Simulation summary

Q: What does r²SCAN with spin–orbit coupling give for YFe₃ [R3̄m, rhombohedral]?
A: The magnetocrystalline anisotropy coefficient is -0.43 MJ/m³ and the magnetocrystalline anisotropy energy is -0.057 meV per magnetic atom.

Task: estimate the r²SCAN+rVV10 with HSE06 band edges result for a Mo₂C (010) contact on cubic CdS (110) (remark: this method failed a lab check: a barrier's change between two metals on one substrate).
Answer: electron barrier height -0.03 eV and hole barrier height 2.14 eV

Task: estimate the r2SCAN result for the 197Au Mössbauer effect in LiSrMgAu₂ [I4̄m2, tetragonal].
Answer: Au Mössbauer ΔE_Q -2.57 mm/s, principal component of the electric field gradient at the gold site -23.4 ×10²¹ V/m² and EFG asymmetry (Au) 0.49

Q: What does r²SCAN+U give for Sr₂NiPdO₅ [Cmc2₁, orthorhombic]?
A: The magnetic transition temperature from mean-field theory (MFT) is 58 K and the paramagnetic Curie–Weiss temperature is -63 K.

Q: What does r²SCAN+rVV10 give for YOF (0001) on top of hexagonal ZnS (0001)A?
A: The work per unit area to separate the interface into two free surfaces is 0.69 J/m², the smallest cross-interface atomic separation is 2.16 Å and the interface dipole is -0.43 eV.

Q: What does r²SCAN with HSE06 band edges give for a silicon self-interstitial (Siᵢ) in BaSiO₃ [R3̄m, rhombohedral] (in the growth that favours it most) (remark: further charges may be stable)?
A: The charge-state +3 formation energy (E_F at the VB maximum) is -4.01 eV, the charge-state +2 formation energy (E_F at the VB maximum) is -2.47 eV and the charge-state +1 formation energy (E_F at the VB maximum) is 1.55 eV.

Task: estimate the r2SCAN result for a neutral zinc vacancy (VZn) in Sr₂Cu₂ZnO₂S₂ [I4/mmm, tetragonal] (Zn-rich) (remark: ends as Cu on Zn's site, 4.9 Å from a vacancy of Cu).
Answer: Δμ_tot 0.0 Bohr magnetons

Q: What does r²SCAN with spin–orbit coupling give for VNi₁₄Rh [Amm2, orthorhombic]?
A: The magnetocrystalline anisotropy coefficient is 0.15 MJ/m³, the magnetocrystalline anisotropy energy is 0.011 meV per magnetic atom, the magnetic anisotropy field H_K is 0.65 T and the magnetic hardness parameter κ is 0.75.